Calculated properties

Within HSE06, on the structure from r²SCAN+U, of the electrons alone, at long wavelengths, LaVO3 (Pnma) is found to have a RI of 2.261 and a birefringence δ of 0.116.

Within r2SCAN meta-GGA, Cu$_{2}$FeInSe$_{4}$ (P$\bar{4}$m2) is found to have a bulk elastic modulus of 66 GPa.

YSbO$_{3}$ (R$\bar{3}$) was studied in HSE06 hybrid DFT, where its total magnetic moment per atom equals 0.00 μB per atom.

Lu2CdS4 (Fd-3m) was studied in r²SCAN+rVV10 with independent particles and HSE06's gap, at 589 nm, where its Δn at 589 nm (for hν < direct E$_{g}$) equals 0.000 and its refractive index at 589 nm (for photon energies below the direct gap) equals 2.52.

Within r2SCAN meta-GGA, ScZrTc$_{4}$ (P6$_{3}$mc) is found to have a formation enthalpy of -0.35 eV per atom.

Within r2SCAN meta-GGA, the (110) surface of Sc6RhN4 (I4/mmm) is found to have a work function of 3.03 eV.

Within HSE06 hybrid DFT, As$_{2}$Te$_{2}$Se (P2$_{1}$/c) is found to have a theoretical band gap of 1.13 eV. When As2Te2Se (amorphous) is measured, the optical gap is 0.83 eV (298 K, glass; edge at 15% transmission, 0.178 cm thick (absorption about 8 cm-1), optical transmission).

Within MPB, on r²SCAN+rVV10 with the gap of HSE06, BeB$_{10}$C$_{4}$ (C2) (remark: the shortest wavelength that was tried) is found to have a shortest anomalous-dispersion wavelength λ$_{min}$ of a waveguide of 649 nm.

tantalum disilicide (P6$_{2}$22) was studied in a learned potential, quasi-harmonic to first order, on a structure that the potential relaxed and DFT didn't, where its α$_{L}$ (directional avg., 300 K, ML potential) equals 7.0 ppm/K, its average coefficient of linear thermal expansion between 300 and 1000 K from a machine-learned interatomic potential equals 7.7 ppm/K, its thermodynamic Grüneisen parameter at 300 K computed with a machine-learned interatomic potential equals 1.60, its thermal pressure coefficient αK_T at 300 K (MLIP) equals 4.00 MPa/K, its linear thermal expansion coefficient along the a axis at 300 K from a machine-learning potential equals 7.1 ppm/K and its coefficient of thermal expansion in the b direction at 300 K calculated with a machine learning interatomic potential equals 7.1 ppm/K. Experiment gives it a linear thermal expansion coefficient of 8.9 10⁻⁶/K (293 to 1273 K) and a linear thermal expansion coefficient of 8.9 10⁻⁶/K (hexagonal, in the basal plane, 293 to 1273 K).

The (001) surface of CoOs2P6 (P-1) (no spin) was studied in r2SCAN meta-GGA, where its specific surface energy equals 1.56 J/m2.

the tantalum monophosphide(11$\bar{2}$0) surface (P$\bar{6}$m2) was studied in r2SCAN meta-GGA, where its work function equals 4.21 eV.

Within r²SCANh, Mg2Ga2(CN2)5 (P1) is found to have a total magnetic moment per atom of 0.00 μB per atom.

Within r²SCAN+rVV10, RaZrSe$_{3}$ (P6$_{3}$cm) is found to have a V/N of 29.5 Å³ per atom.

The (3-1-21) surface of TlNbI3Br3 (R3) was studied in r²SCAN+rVV10, where its specific surface energy equals 0.17 J/m2.

Within r²SCAN, from the optical spectrum, HfNb2Te9 (P21/m) (wavelength: 633, thickness: 10) is found to have a plasma frequency of the Drude term of 4.17 eV.

Within r²SCAN+U, FeSbO$_{3}$ (Cmc2$_{1}$) is found to have a V/N of 13.7 Å³ per atom.

disilicon tritelluride (P6$_{3}$/mmc) was studied in vdW-DF-cx, where its total magnetic moment per atom equals 0.00 μB per atom.

Mg$_{2}$VSbO$_{6}$ (R3) (temperature: 300, grain: 50) was studied in Boltzmann equation in PET-OMat, on a structure that the potential relaxed and DFT didn't, where its relative coherence contribution to the lattice thermal conductivity at 300 K (BTE, machine-learned potential) equals 5.76 %, its fractional four-phonon scattering rate Γ$_{4}$/Γ$_{tot}$ of heat-carrying phonons at 300 K from the Boltzmann transport equation (BTE) using an ML interatomic potential equals 3.7 %, its phonon MFP at 50% of cumulative κ$_{L}$ at 300 K from the Boltzmann transport equation with an MLIP equals 30.5 nm, its MLIP lattice thermal conductivity in the a direction at 300 K from the phonon BTE equals 6.58 W/(m K), its lattice thermal conductivity κ$_{b}$ at 300 K from BTE calculations with an ML potential equals 6.58 W/(m K) and its c-axis lattice thermal conductivity at 300 K from the Boltzmann transport equation with a machine-learned potential equals 6.82 W/(m K).

Within HSE06, with r²SCAN's spin-orbit correction, Al$_{4}$As$_{2}$S$_{3}$ (Pca2$_{1}$) (wavelength: 266, thickness: 1200, diameter: 40, bias: 3, gap: HSE06, bands: semilocal) is found to have a theoretical absorber energy bandgap (E$_{g}$) in the photodiode of 3.29 eV.

Within r2SCAN meta-GGA, Pa$_{3}$Ge$_{2}$ (P4/mbm) is found to have a bulk elastic modulus of 114 GPa.

Ti$_{2}$CoRu$_{2}$IrAl$_{2}$ (R3m) was studied in DFT (PBEsol), where its V/N equals 13.3 Å³ per atom.

Within the Boltzmann equation for a metal (on r²SCAN's electron-phonon coupling, with PBEsol's spin-orbit correction), Ta$_{3}$B$_{4}$ (Immm) (spin-orbit: if heavy) is found to have a ρ$_{ph}$(300 K) of 11.28 μΩ·cm, an electrical resistivity due to phonon scattering at 300 K in the direction of highest conductivity (r²SCAN plus any spin-orbit coupling correction) of 9.44 μΩ·cm, a ratio of worst-direction to best-direction resistivity in r2SCAN, after any SOC correction of 1.37, a conduction-electron mean free path at 300 K calculated with r2SCAN plus any correction for spin-orbit interaction of 10.5 nm, a Drude momentum relaxation time of electrons at 300 K in r2SCAN, with any spin-orbit coupling correction included of 13.0 fs and a r2SCAN square-wire resistivity ρ (w = 8 nm, T = 300 K, any SOC correction included) of 20.4 μΩ·cm.

Na$_{2}$GaAlSn$_{4}$ (P2$_{1}$) (temperature: 900, bands: hse06, carriers: electrons, doping: 19) was studied in r²SCAN's bands fitted to HSE06's (with spin-orbit coupling), where its HSE06+SOC band gap of the bands used equals 0.50 eV.

Within r2SCAN meta-GGA, MgIn$_{3}$N$_{4}$ (P$\bar{4}$3m) is found to have a bulk elastic modulus of 128 GPa.